DFT results

| Compound | Case | Functional | Remark | Result |
|---|---|---|---|---|
| amorphous WO3 with an OH density of 4.1 nm⁻², as a model of native W oxide | reaction [C2H3O2]* + MoCl5 → Cl* + [C2H3O2]MoCl4 at a full inhibitor layer of acetic acid (bound by AcOH + OH* → C2H3O2* + H2O; 3.4 per nm²), less one molecule per cell,, A = 1.46 nm² per cell | HSE06-D3(BJ)//r2SCAN+rVV10 | not checked against measurements; from a constrained structure, not a true saddle; one patch of a glass that a learned potential made | energy of the transition state with respect to the separated reactants 0.24 eV; E_a from the adsorbed state 1.45 eV |
| amorphous Si3N4 with 4.3 NH2 and 4.3 NH per nm², carrying the product of CoCp(CO)2 → Co(C5H5)(CO)* + CO | reaction Co(C5H5)(CO)* + H2 → CoH(CO)* + CpH, 1.16 nm² cell | HSE06-D3(BJ)//r2SCAN+rVV10 | not checked against measurements; a spin crossing wasn't calculated; its edge-sharing tetrahedra may be unusually reactive; one patch of a glass that a learned potential made; the precursor's own reaction is doubtful; the reference surface relaxed to a lower form; the slab has a lower form | energy of the transition state with respect to the separated reactants 0.99 eV |